| Compound | Space group | Method | Remark | Volume per atom [Å³ per atom] |
|---|---|---|---|---|
| ReFeNi intermetallic | P3m1, #156 | WC | not the ground state | 12.3 |
| Mg3Pt4Zn intermetallic | I4/mmm, #139 | PET-OMAD-S (machine-learned potential) | - | 14.9 |